Simulation summary

DD-PBE0 on HSE06 geometries gives the Ta–Sc complex (Ta_Hf–Sc_Hf) in HfO2 in Pca2_1 (charge -1, spin 1/2, about C1 symmetry, nucleus: Hf with 7 O at 2.04 to 2.25 Å, 3.51 Å from the atom with the most spin) (remark: hardly checked against measurements for such a metal; the electron may be partly the host's own; the isotropic part lacks core polarization) a Hf-177 isotropic HFCC of 9.28 MHz and an axial part (A∥ − A_iso)/2 of the ¹⁷⁷Hf hyperfine tensor of -0.29 MHz.